[LC-ωPBE-D3(BJ)/SMD//B3LYP-D4] aqueous-phase hydrolysis of the Si-N linkage by water in the Si(CH3)2(NH2)-NHSiH3 cluster representing SiCN, associative mechanism, in pure water, 3 extra water molecules treated explicitly (remark: this method missed its lab check; no saddle was found, so a constrained structure stands in for it): Gibbs free energy of the first transition state (Si-O bond formation) relative to the separated reactants at 25 °C = 81.7 kJ mol⁻¹
[HSE06] zinc-blende gallium monophosphide, Cr_{Ga} defect, charge 0, spin 3/2, about C3v symmetry, nucleus: P with 4 Ga at 2.36 to 2.37 Å, 5.93 Å from the atom with the most spin, mean of 6 alike (remark: the isotropic part lacks core polarization): isotropic ³¹P hyperfine coupling constant = -2.74 MHz, ³¹P anisotropic hyperfine coupling constant b (A∥ = a + 2b) = -1.51 MHz
[HSE06] zinc-blende indium monophosphide, Pd interstitial migration, path: the lowest for long-range travel, charge 0 (remark: the same calculation in r2SCAN missed its lab check): lowest principal value of the migration dipole tensor, P_saddle − ⟨P_ground⟩ with the ground state averaged over its orientations (positive when it dilates the lattice) = -1.4 eV, intermediate principal value of the saddle-point elastic dipole tensor relative to the orientation-averaged ground state (positive = expansive) = 0.4 eV, highest principal value of the activation elastic dipole tensor (saddle point minus orientation-averaged ground state, positive for expansion) = 2.4 eV
[r2SCAN+rVV10] t-Hf0.5Zr0.5O2 (P42/nmc), lattice-matched to the polar phase's (101) plane under -2% biaxial strain, own minimum-energy orientation, cation disorder from a single Hf16Zr16O64 SQS: mean interatomic distance from Hf to its bonded neighbors = 2.126 Å